Simulation summary

| Formula | Method | Remark | Thermodynamic energy threshold E_thr at 0 K [eV] |
|---|---|---|---|
| the gas-phase dissociative ionization e⁻ + SeBr → Se⁺ + Br + 2 e⁻ | ωB97M-V//ωB97X-D3(BJ) | not checked against measurements | 11.95 |